Calculated properties

Within rev-vdW-DF2, a film, in (100) orientation, of dititanium carbide (about 10 Å thick, with Ta for the outermost Ti) is found to have a density of states within about 0.2 eV of the Fermi level of 0.788 states/eV per atom.
A film, in (110) orientation, of Hf5 In3 (about 11 Å thick ({100} on the underlying cubic axes), with Sn for the outermost In) was studied in r²SCAN, where its density of states within about 0.2 eV of the Fermi level equals 0.847 states/eV per atom.